First-principles data

boundary diffusion of B in hcp Ru along the (11-22)[1-100] symmetric tilt boundary was studied in DFT (PBEsol) (remark: the same calculation in r2SCAN missed its lab check), where its boron interstitial migration energy in the [1-100] direction equals 3.11 eV and its boron interstitial migration energy in the [11-2-3] direction equals 2.39 eV.
the step with initial state cyclo[C(CH2CH3)(O)CHCCCH]* and final state CH3CH2C(O)CHCCCH* on Ir (100) was studied in r²SCAN+rVV10//rev-vdW-DF2 (remark: not checked against measurements), where its ΔE_rxn (species adsorbed separately) equals -0.53 eV.
The etch step (*Ge)GeBr3 + HBr(g) → *GeH + GeBr4(g) (HBr breaking the last Ge-Ge back bond; once the site has reacted with 2 HBr) on Ge(100)-(2×1):Br with one Br per dimer atom (periodic slab with a lateral area of 1.28 nm²) was studied in r²SCAN+rVV10 (remark: includes the strain of a crowded layer; the saddle covers only a later part of the step), where its vibrational zero-point correction to ΔE‡ with respect to the pre-reaction adsorption complex equals -0.07 eV and its zero-point vibrational energy (ZPVE) contribution to the transition state energy relative to isolated reactants equals -0.04 eV.
The recoil ejection of AlF from the surface of fluorinated α-Al2O3(0001), with 15.3 bridging F per nm², then modified (O replaced by 2 F: 0.7 per nm²) (kick along the outward normal to the group AlF as a whole, which has 3 Al-F bonds to the surface and whose Al lies 1.63 Å below the highest atom, 1.37 nm² cell at 0 K) was studied in r²SCAN molecular dynamics (remark: not checked against measurements), where its estimated outward kinetic energy of the ejected AlF2 after a recoil of 17.78 eV equals 0.15 eV and its estimated outward kinetic energy of the ejected AlF after a recoil of 18.76 eV equals 1.55 eV.
A surface Ti atom (bonded to 5 O, and to O of the adsorbate; 0.8 Å below the adsorbate-free surface's top heavy atom) beside intact adsorbed O3 on clean (101) face of TiO2 in the anatase structure (areal coverage of 0.86 per square nanometer) was studied in PBEsol ΔSCF on r²SCAN+rVV10 geometries (remark: less sure for a transition metal in a compound), where its XPS chemical shift of Ti 2p3/2 from the substrate component equals -0.04 eV.
the aqueous cleavage of the Ge-Ge bond of Ge(OH)-Ge at a corner of a ten-atom cage cut from germanium and capped with H, as on a (111) face (a cluster model of germanium) by F⁻ (extra explicit H2O: 3, etchant: 1 mol/L, pathway: direct, no adduct) was studied in PBE0-D3(BJ)/SMD//B3LYP-D4 (remark: this method missed its lab check; ωB97M-V's barriers for Ge and SiGe are far above those from measured etch rates), where its Gibbs free energy of activation ΔG‡ at 25 °C for the greatest climb from the reactants or any previously reached minimum equals 140.4 kJ mol⁻¹ and its log10 of the Eyring rate constant per bond (s⁻¹) at 25 °C and 1 M etchant equals -11.8.
extra O atom at an interstitial site near the amorphous ZrO2/amorphous SiO2 interface (d = 0.6 Å from interface 1 into a-ZrO2, bonding: 2 O (q = +2), 2 Si + 1 Zr (q = -2)) was studied in DFT (r2SCAN) (remark: one site in one model; includes a wider rearrangement of the stack; the defect moves or rebonds away from this site; not converged with the cell's size; an unsure charge correction; its depth differs with its charge; the same calculation in HSE06 missed its lab check), where its defect effective U parameter centered on charge state -1 equals -1.20 eV.
Within PBEsol ΔSCF on r²SCAN+rVV10 geometries, a surface Ni atom (bonded to 4 Si, and to C and Pt of the adsorbate; 0.3 Å above the adsorbate-free surface's top heavy atom) beside reacted Pt(MeCp)Me3 (split into C2H6Pt (on Ni and Si), C6H7 (on Ni and Si) and CH3 (on Si)) on clean NiSi(010) (Pnma setting, b the shortest axis) (areal coverage of 0.89 per square nanometer) (remark: its lab check passed, but had no case like this; the thin slab distorts; the surface is metastable, as it has a lower form; its calibration, in a metal, may not carry over; other products may be lower) is found to have a Ni 2p3/2 binding energy (referenced to the Fermi level, calibrated to one measured line) of 852.85 eV.
An O atom (bonded to 1 In, 2 Ga and 1 Zn; 3.69 Å from the defect) at an O vacancy (charge 0; the missing O was bonded to 2 Ga and 1 Zn; nearest metals Ga at 1.6 Å, Ga at 1.9 Å, Zn at 2.6 Å, Ga at 3.0 Å and Ga at 3.1 Å) in amorphous phase of In-Ga-Zn-O with 1:2:1 cation stoichiometry was studied in DFT (r2SCAN) (remark: such values missed their lab check; a learned potential made the glass), where its C_Q(¹⁷O) equals 1.33 MHz and its EFG tensor asymmetry equals 0.46.
Within HSE06-D3(BJ)//r²SCAN+rVV10, the reaction O-H* + Ti(OEt)4 → O-Ti(OEt)3* + EtOH (first ligand exchange) on α-cristobalite SiO2(101) at a hydroxyl coverage of 4.9 nm⁻² (one OH per silanol Si) (periodic cell with a 1.63 nm² cross section) (remark: not checked against measurements) is found to have an adsorption energy E_ads of the reactant (negative = exothermic) of -1.54 eV, a ΔE from infinitely separated reactants to infinitely separated products of -1.02 eV, a ΔE_rxn (separated reactants → separated products, best site found) of -1.25 eV, an energy change on going from infinitely separated reactants to surface-bound products, before any desorb of -1.66 eV and a gaseous product desorption energy of 0.64 eV.
An O atom (bonded to 2 In and 2 Zn; 3.71 Å from the defect) at an O vacancy (charge +2; the missing O was bonded to 1 In and 3 Zn; nearest metals Zn at 2.3 Å, Zn at 2.3 Å, Zn at 2.5 Å, In at 2.5 Å and Zn at 3.1 Å) in amorphous In-Zn oxide (In:Zn = 1:3) was studied in DFT (r2SCAN) (remark: such values missed their lab check; a learned potential made the glass; includes a lasting rearrangement of the glass; the sign means little, as η is near 1), where its C_Q(¹⁷O) equals 2.23 MHz and its EFG tensor asymmetry equals 0.93.
Within hybrid DFT (HSE06), polar orthorhombic (Pca2_1) HfO2, Al on 3.12% of cation sites, Y on 3.12% of cation sites, compensating O vacancies on 1.56% of O sites (no applied stress, one SQS realization with cell contents Hf30AlYO63) is found to have a one third of the trace of the static dielectric tensor at fixed strain of 21.0, an εa at fixed strain (static, long axis) of 18.0, a static dielectric tensor component ε22 at constant strain of 22.6 and an εcc(0) at fixed strain, c being the polar axis of 22.6.
The complex formed by vanadium substituting for silicon and a silicon vacancy in 4H-carborundum [P6_3mc, hexagonal] (4H polytype, charge -2, spin 1/2, on the hexagonal site of Si and the quasi-cubic site of Si, about C1 symmetry, nucleus: C with 4 Si at 1.87 to 1.91 Å, 2.93 Å from the atom with the most spin) was studied in hybrid DFT (HSE06) (remark: the ground state is unsure), where its smallest-magnitude principal value of the ¹³C hyperfine tensor equals 10.1 MHz, its middle principal component of the carbon-13 HFC tensor (ordered by magnitude) equals 10.3 MHz, its A(¹³C) principal value (largest in magnitude) equals 19.7 MHz and its core spin-polarisation contribution to the ¹³C Fermi contact term equals -3.06 MHz.
An O atom (bonded to 4 In; 2.75 Å from the defect) at interstitial H (charge -1; as a hydroxyl; nearest metals Zn at 2.3 Å, Zn at 2.5 Å, In at 2.6 Å, In at 2.6 Å and In at 2.8 Å) in non-crystalline In-Zn oxide of metal composition In:Zn = 1:2 was studied in DFT (r2SCAN) (remark: not checked against measurements; a learned potential made the glass; it may ionize in a larger cell; metals trap two of the electrons, and in HSE06 such forms are almost never as stable as charge +1; includes a lasting rearrangement of the glass; without the cell's charged background, about 0.2 eV higher per unit of positive charge; with the core hole its sign may differ), where its initial-state O 1s core-level shift (CLS) from the mean O binding energy in the defect-free film equals -0.01 eV and its initial-state O 1s core-level shift (CLS) from the same atom's binding energy in the pristine structure equals 0.04 eV.
An ordered monolayer of the carboxylic acid C19H38O2 (R-COOH → RCOO* + ½ H2, R = octadecyl) on clean Cu(110) (molecular coverage 3.72 nm⁻², 1 per periodic cell) was studied in rev-vdW-DF2, where its number of gauche torsions along the tails, Ng equals 0 per cell, its average number of bonds to the surface equals 2 per molecule and its mean bond length between adsorbate O and surface Cu equals 1.94 Å.
The step edge parallel to [010] between (100) terraces of platinum [Fm-3m, cubic] (Pt atom coordinated by 6 atoms within 3.32 Å, non-reconstructed (301) vicinal with single-height steps separating terraces of width 5.9 Å) was studied in DFT (PBEsol), where its atomic shift from the bulk-truncated position perpendicular to the vicinal plane (positive toward the vacuum) equals -0.21 Å, its mean signed deviation of bond lengths from their bulk values equals -3.4 % and its centre of the occupied d band (εd − EF) equals -2.46 eV.